Calculated properties

* rhombohedral Ge1 Sb2 Se4 in R3m: DFT (PBEsol) (remark: doubtful: it includes the strain energy of another functional's geometry) energy relative to the I-4m2 phase -94.19 meV per atom
* WVO4 in I-4m2, started as F222: LAK (remark: doubtful: it includes the strain energy of another functional's geometry) energy relative to the I-4m2 phase -0.17 meV per atom